Computed values

amorphous InGaZnO₄, O atom (bonded to 2 Ga and 1 Zn; 3.20 Å from the defect) at interstitial H (charge -1; as a hydroxyl; nearest metals Zn at 2.5 Å, Zn at 2.5 Å, Ga at 2.7 Å, In at 2.9 Å and Ga at 3.0 Å) by r2SCAN meta-GGA (remark: such values missed their lab check; a learned potential made the glass; it may ionize in a larger cell; metals trap two of the electrons, and in HSE06 such forms are almost never as stable as charge +1) -> ¹⁷O quadrupolar coupling constant C_Q 5.04 MHz, EFG tensor asymmetry 0.36